Computed values

tetragonal Ni3Ag3Sn2 (No. 99), -1.2% biaxial strain in the (001) plane by PET-OMat-S (machine-learned potential) (remark: doubtful: it relaxed to a cell whose proportions differ from the given one's by over 8%) -> volume per atom 16 Å³/atom
rhombohedral CaCdC2O6 (No. 148) by r²SCAN -> volume per atom 12 Å³/atom
chalcopyrite CdSiP2, +1.5% biaxial strain in the (001) plane by MACE-MPA-0 (machine-learned potential) -> volume per atom 22 Å³/atom
orthorhombic Fe3Cd2B2 (No. 65) by r²SCAN (remark: doubtful: it includes the strain energy of another functional's geometry) -> formation enthalpy 0.1 eV per atom
tetragonal Ti2InGe (No. 123) by vdW-DF2 (remark: without LO-TO splitting) -> highest-frequency Γ mode without LO–TO splitting 241 cm-1
Hf4ScGaN2 (P-6m2), +2% uniaxial strain along [1-100] by r²SCAN -> near-Fermi-level density of states (DOS, window half-width ≈ 0.2 eV) 0.464 states/eV per atom, strain energy per atom 4.645 meV atom⁻¹, σ (uniaxial, tension positive) 4.580 GPa
trigonal Ba2CaS3 (No. 164) by HSE06 -> volume per atom 29 Å³/atom
tetragonal V3FeCo4 (No. 139), at 5 GPa by PBEsol -> volume strain εV -1.911 %
tetragonal WAl2 (No. 139) by PBEsol -> near-Fermi-level density of states (DOS, window half-width ≈ 0.2 eV) 0.789 states/eV per atom, avg. Fermi velocity vF 3.816 10⁵ m/s
trigonal RbTlZn2As2 (No. 164) by HSE06 -> calculated smallest direct gap 1.152 eV
vacancy-ordered double perovskite Rb2PtCl6 (No. 225) by GW (G0W0@HSE06) -> calculated smallest direct gap 4.805 eV
rhombohedral Ba4AgAu2Bi (No. 166) by HSE06 -> volume per atom 36 Å³/atom
CaBi2TiO6 (R3), at 4 GPa by PBEsol -> volume per atom 13 Å³/atom
cubic Fe3Si (No. 225) by PBEsol -> lattice parameter a 5.529 angstrom, ρ 7.689 g/cm^3, mean nearest-neighbor separation 2.394 angstrom, shortest Fe–neighbor distance in the first coordination shell 2.394 angstrom, maximum distance from Fe to its first-shell neighbors 2.394 angstrom; vs lab value: a = 5.64 Å, density 7.25 g/cm³ (D0_3, from lattice parameters)
orthorhombic CdAl2O4 (No. 74), +1.5% biaxial strain in the (001) plane by PBEsol -> electron band mass 0.29 m_0
trigonal Ga4NP2As (No. 156), at 7.5 GPa by PBEsol -> near-Fermi-level density of states (DOS, window half-width ≈ 0.2 eV) 0.062 states/eV per atom